Crystal & Symmetry & System & Functional & Remark & Result \\
\hline
rhombohedral Mn$_2$Pd$_4$InSn & R$\bar{3}$m & magnetic moments reversed on every other (10$\bar{1}$0) plane & vdW-DF-cx & doubtful: it includes the strain energy of another functional's geometry & E − E$_{FM}$ (FM-initialized reference) 53.58 meV per Mn atom \\
VNi2Te6 & C2/m & at 6 GPa & vdW-DF2 & - & net magnetic moment μ 0.19 μB per atom \\
Mg6TeSe5 & C2/m & - & PET-OMat-S (machine-learned potential) & - & formation energy from the elements -1.15 eV/atom \\
hexagonal SrPdO$_3$ & P6$_3$/mmc & - & PET-MAD-S 1.6 (machine-learned potential) & without LO-TO splitting & highest phonon wavenumber at q = 0 (without LO–TO splitting) 641 cm⁻¹ \\
tetragonal La$_2$TiZnSb$_2$O$_2$ & P$\bar{4}$m2 & - & GAM & - & V/N 22.3 Å^3/atom \\
tetragonal Pt$_5$SnP & P4/mmm & - & DFT (PBEsol) & - & bulk modulus 229 GPa \\
CdI2-type SiS$_2$ & - & under +4.5% shear between [0001] and [1$\bar{1}$00] & HSE06+D3 & - & calculated E$_g$ (direct) 2.849 eV; ΔE vs. the undeformed cell 0.604 meV atom⁻¹; τ$_{shear}$ 0.213 GPa \\
tetragonal Sr$_4$ZnCdSi$_4$O$_2$S$_{12}$ & P$\bar{4}$ & +3% [100] uniaxial strain & r2SCAN meta-GGA & - & V/N 23.3 Å^3/atom \\
tetragonal TiRh & - & (001)-plane biaxial strain: -2% & r²SCAN-L & doubtful & ΔE vs. the undeformed cell 8.934 meV atom⁻¹ \\
tetragonal PuGa & I4/mmm & - & DFT-LDA & doubtful: it relaxed to a cell whose proportions differ from the given one's by over 8% & net magnetic moment μ 2.49 μB per atom \\
ZrTa5B6 & C2/m & - & SG4 & - & V/N 12.2 Å^3/atom \\
trigonal Ca$_3$ZnTaNbO$_9$ & P3m1 & - & GW (G₀W₀@r²SCAN) & - & calculated E$_g$ (direct) 5.309 eV \\
tetragonal CaCr$_2$In$_4$ & I4/mmm & - & r2SCAN meta-GGA & not the ground state & bulk modulus 53 GPa \\
monoclinic In$_5$AlP$_6$ & Pm & (010)-plane biaxial strain: +1.5% & HSE06 hybrid DFT & - & calculated E$_g$ (direct) 1.503 eV; directional harmonic mean hole mass ⟨1/m$_h$*⟩⁻¹ 0.218 m_0; ΔE vs. the undeformed cell 4.826 meV atom⁻¹; mean in-plane stress σ$_∥$ (positive = tensile) 2.088 GPa \\
HfSc2Zn3 & P4/mmm & - & PET-OMat-S (machine-learned potential) & - & bulk modulus 86 GPa \\
Mo2Re2S3Te5 & P3m1 & - & r²SCAN+rVV10 & doubtful & V/N 22.6 Å^3/atom \\